Calculated properties

ωB97M-V//r²SCAN+rVV10 with a CCSD(T) cluster correction gives the reaction H* + H* → H2(g) (recombinative desorption; both atoms leave one Si atom) with both atoms from the first of two neighbouring top atoms that aren't dimerised (SiH-H and SiH-H) on H-covered Ge(001)-2×1, with its top layer of Si (2.56 nm² cell) (remark: r2SCAN+rVV10 missed its lab check on barriers; the saddle covers only part of the step) an Ea of 2.17 eV and a reverse barrier from the adsorbed products of 0.31 eV.
rev-vdW-DF2 gives the dissociation of adsorbed N(CH3)2 into adsorbed CH3NCH2 and H on the N/Ti-terminated TiN(100) surface (remark: this method missed its lab check; the saddle has no imaginary mode on a rigid slab; the top lies below the separated reactants or products) a forward barrier Ea,fwd, referenced to the adsorbed reactant of 0.98 eV.
r²SCAN-D4//ωB97X-D3(BJ) gives the gas-phase ion-pair formation e⁻ + NbF4(NHMe) → NbF3(NHMe)⁺ + F⁻ + e⁻ (remark: not checked against measurements) a thermodynamic threshold energy at 0 K of 9.21 eV.
r²SCAN with HSE06 band edges gives an erbium substitutional in cubic diamond (carbon) (remark: not converged with the cell's size; such peaks were too low in GaN; this method missed its lab check on levels) a vertical emission energy for radiative electron capture by the 0 state of 2.46 eV.
ωB97M-V//ωB97X-D3(BJ) gives the gas-phase dissociative electron attachment e⁻ + LaOF → LaO + F⁻ (remark: not checked against measurements) a thermodynamic threshold energy at 0 K of 2.87 eV.
transition-state theory on PBEsol gives a single Cu adatom at a close-packed step of Ta(110) (remark: the same calculation in r2SCAN+rVV10 missed its lab check on barriers) a jump rate per path parallel to the step at its foot, 25 °C of 1.2e+06 s⁻¹, a jump rate per path parallel to the step at its foot, 100 °C of 2.3e+07 s⁻¹, a jump rate per path parallel to the step at its foot, 250 °C of 6.4e+08 s⁻¹ and a jump rate per path parallel to the step at its foot, 400 °C of 4e+09 s⁻¹.
harmonic transition-state theory on RPBE//rev-vdW-DF2 predicts that cyclo[CH(SiCl2)CHCHCHCH]_ads → Cp_ads + SiCl2_ads on the Si-terminated (011) facet of RhSi (MnP prototype, cell axes b < a < c) has a base-10 logarithm of the forward reaction rate constant in s⁻¹ at 200 °C of 5.3, a base-10 logarithm of the forward reaction rate constant in s⁻¹ at 300 °C of 6.9, a base-10 logarithm of the forward reaction rate constant in s⁻¹ at 400 °C of 7.9 and a log₁₀(k_−1/s⁻¹), reverse step, per site with θ = 1 for each reacting adsorbate, T = 300 °C of 6.5.
DFT (r2SCAN) gives wurtzite AlN with Ga on 8.33% of the cation sites and Y on 8.33% of the cation sites (stress-free, one quasi-random Al40Ga4Y4N48 cell, single domain) (remark: not checked against measurements) a stiffness coefficient C11 of 351 GPa, a stiffness coefficient C12 of 137 GPa, a stiffness coefficient C13 of 111 GPa, a stiffness coefficient C33 of 334 GPa and a stiffness coefficient C44 of 103 GPa.
transition-state theory on r²SCAN+rVV10 gives an individual molybdenum adatom on a two-monolayer pseudomorphic copper film on Ru(0001) (remark: not checked against measurements; a lower site may have been missed; the adatom is metastable, as it's lower once it enters or rearranges the surface; a lower route may have been missed; functionals disagree on its spin; the added element's arrangement is assumed; the prefactor is assumed, and may be tenfold off) an atomic exchange rate per path, adatom with surface atom, at 25 °C of 100000 s⁻¹, an atomic exchange rate per path, adatom with surface atom, at 100 °C of 3.4e+06 s⁻¹, an atomic exchange rate per path, adatom with surface atom, at 250 °C of 1.9e+08 s⁻¹ and an atomic exchange rate per path, adatom with surface atom, at 400 °C of 1.7e+09 s⁻¹.
hybrid DFT (HSE06) gives N on O's site next to a vacancy of O in α-Al2O3 (space group R-3c) (charge +2, spin 1/2, about C1 symmetry, nucleus: O with 4 Al at 1.83 to 2.02 Å, 2.6 Å from the atom with the most spin) a smallest-magnitude principal value of the ¹⁷O hyperfine tensor of -5.76 MHz, an intermediate-magnitude principal value of the ¹⁷O hyperfine tensor of -5.91 MHz, a ¹⁷O HFC principal value Aii (greatest in magnitude) of -23.6 MHz and a core-polarization contribution to the ¹⁷O isotropic hyperfine coupling constant of 4.47 MHz.
PBEsol ΔSCF on r²SCAN geometries gives an O atom (bonded to 3 Al at 1.77 to 2.07 Å; 1.7 Å from the defect's centre; 3.1 Å into the amorphous Al2O3 from the electrode's outer plane) at an O vacancy (3.9 Å into the amorphous Al2O3 from the electrode's outer plane) in a stack of Mo(110)/a-Al2O3/Mo(110) stack with 6.2 extra O atoms per nm² (remark: atoms' shifts narrowly missed their lab check; one small model of the interface; the stack has a lower, rebuilt form; includes a wider rearrangement of the stack) an O 1s binding energy shift with respect to the same atom without the defect of 1.16 eV, an initial-state component of the O 1s CLS vs. the same atom in the defect-free cell of 0.78 eV and a final-state contribution to the O 1s core-level shift relative to the same atom without the defect of 0.38 eV.
r²SCAN+rVV10//rev-vdW-DF2 gives Al(CH3)2Br adsorbed on Mo(111) (remark: the same calculation in rev-vdW-DF2 missed its lab check) an energy of adsorption (negative = exothermic) of -3.87 eV and an E_f (vs. Al(s), HBr(g), CH4(g), H2(g)) of -3.64 eV.
hybrid DFT (HSE06) predicts that one H atom captured in an O vacancy in a-InGaZnO_x (In:Ga:Zn = 3:2:1) (mean over sites) (remark: a learned potential made the glass; not checked against measurements; leaves out levels buried in the valence band, so may be too shallow; some of its traps are shallow in r2SCAN, and may ionise in a larger cell) has an occupied defect-state KS energy minus CBM energy, charge -1 of -0.75 eV.
DFT (r2SCAN) predicts that the 11 O atoms (those within 4 Å of the defect) at an O vacancy holding one H (charge -1; as H on metal; the missing O was bonded to 2 In and 1 Zn; nearest metals In at 1.4 Å, In at 2.4 Å, Zn at 2.6 Å, Ga at 3.1 Å and In at 3.7 Å) in amorphous InGaZnO4 with a low mass density of 4.75 g cm⁻³ (remark: not checked against measurements; a learned potential made the glass; metals trap two of the electrons, and in HSE06 such forms are almost never as stable as charge +1; without the cell's charged background, about 0.2 eV higher per unit of positive charge) has a mean initial-state ΔEB(O 1s) relative to the same atoms with no defect of -0.30 eV.
rev-vdW-DF2//r²SCAN+rVV10 predicts that the reaction O-H* + Si2Cl6 → O-Si(SiCl3)Cl2* + HCl on methylated amorphous SiO2 with 2.8 Si-CH3/nm² and 1.4 OH/nm² (model of SiOCH) (1.45 nm² cell) (remark: not checked against measurements; one patch of a glass that a learned potential made; the slab may have a lower form) has an energy change of reaction from isolated reactants to adsorbed products of -0.67 eV, a net reaction energy with reactants and products at infinite separation of -0.55 eV and a desorption energy of the gaseous by-product of 0.12 eV.
rev-vdW-DF2 predicts that SiH3 adsorbed on a NiSi(111) surface terminated by nickel and silicon and already carrying 1.9 cyclopentadienyl ligands per square nanometer (1.54 nm² cell) (remark: this method missed its lab check on clean surfaces; the clean surface's cell may differ in width) has an E_ads − E_ads(clean surface), positive if weaker of -0.02 eV.
PBE0-D3(BJ)/SMD//B3LYP-D4 predicts that the wet-etch step in which HF(aq) with HCl(aq) cleaves the Si-Si bond of SiH2(SiH3)-SiH3 (cluster model of Si) (3 further explicit waters, etchant at 1 mol/L, its parts already together, direct path with no adduct) (remark: this method missed its lab check) has a free energy of activation ΔG_act (25 °C, max. rise from reactants or any prior minimum) of 135.5 kJ mol⁻¹ and a log₁₀(k_TST/s⁻¹) per bond (25 °C, [preassociated etchant] = 1 M) of -10.9.
PBEsol on r²SCAN geometries predicts that the recoil ejection of O from the surface of initially clean W(110) with 4.7 O atoms added per nm² (kick along the outward normal to the O atom, which has 3 O-W bonds to the surface and lies 0.01 Å below the highest atom, 0.85 nm² cell at 0 K) (remark: the same calculation in r2SCAN missed its lab check on differences between elements' cohesive energies) has an unrelaxed removal energy of neutral O (all atoms fixed) of 8.01 eV.
r²SCAN on r²SCAN+rVV10 geometries predicts that the reaction P-O + NH3 → P-NH2 + H-O of one molecule with one P-O bond in P-doped silica glass (PSG, atomic P/Si = 1/8, Si32P4O74 supercell) (at one 1.57 Å bond picked as typical, with the attacked P bonded to 4 O, and the leaving O to 1 P and 1 Si at an angle of 134° to the bond) (remark: barely checked against measurements; the glass is a bond-switching model; probably about 0.2 eV too low, to judge by coupled cluster on molecules; the highest of 2 saddles; the H passes by way of another atom; a higher saddle may lie on the way) has a transition-state energy relative to the gas-phase molecule and pristine glass of 1.64 eV and a ΔE‡ relative to the molecule's lowest minimum beside the bond of 1.86 eV.
r²SCAN+rVV10 gives wurtzite Al0.67Sc0.33N doped with 16.7% Y on the cation sites ((0001) film at -2% biaxial strain, one quasi-random Al24Sc16Y8N48 cell, single domain) (remark: not checked against measurements) a piezoelectric stress constant e33 of 2.32 C m⁻², a piezoelectric stress constant e31 of -0.82 C m⁻², a piezoelectric stress constant e15 of -0.41 C m⁻² and an e31,eff of a substrate-clamped thin film of -2.37 C m⁻².
ωB97M-V//PBE0-D3(BJ) predicts that the gas-phase reaction Ru(acac)2(CO)2 + NH3 → Ru(NH2)(acac)(CO)2 + Hacac (acac: acetylacetonato) (remark: not checked against measurements) has a molar enthalpy of reaction, Δ_rH_m, at 298 K of 146.6 kJ mol⁻¹, a Gibbs energy change on reaction at 298 K and 1 bar of 128 kJ mol⁻¹, a Gibbs energy change on reaction at 500 K and 1 bar of 113 kJ mol⁻¹ and a Gibbs energy change on reaction at 700 K and 1 bar of 98 kJ mol⁻¹.
rev-vdW-DF2//r²SCAN+rVV10 gives the reaction SiH3CH3(g) → SiH3* + CH3* (dissociative adsorption) at two neighbouring atoms of a step's edge (bare Si and bare Si) on otherwise H-covered Si(001)-2×1 with unrebonded SB steps (4.73 nm² cell) (remark: r2SCAN+rVV10 missed its lab check on barriers; a spin crossing wasn't calculated) a saddle-point energy relative to the separated reactants of 0.68 eV and a reverse barrier of 2.93 eV.
LAK on r²SCAN geometries gives an In atom (bonded to 6 O and 1 H; to 6 O without the defect; 2.30 Å from the defect) at an O vacancy holding one H (charge -1; as H on metal; the missing O was bonded to 3 In; nearest metals In at 1.7 Å, In at 2.1 Å, In at 2.3 Å, Ga at 3.0 Å and Zn at 3.1 Å) in a-In–Ga–Zn–O with cation ratio In:Ga:Zn = 4:2:3 (remark: such values missed their lab check, which had only other elements; a learned potential made the glass; it may ionize in a larger cell; metals trap two of the electrons, and in HSE06 such forms are almost never as stable as charge +1) a ¹¹⁵In quadrupolar coupling constant C_Q of -194 MHz.
r²SCAN+rVV10 gives the reaction Si-CH3 + H2 → Si-H + CH4 of one molecule with one Si-CH3 bond in organosilicate glass (SiCOH) with one methyl group to each Si (modelled as Si22C22O33H66) (at one 1.84 Å bond picked as typical, with the attacked Si bonded to 3 O and 1 C, and the leaving C to 3 H and 1 Si at angles of 110°, 111° and 113° to the bond, in the product) (remark: the glass is a bond-switching model) a r(Si_attacked–H_mol) for the molecule's attacking atom of 1.47 angstrom.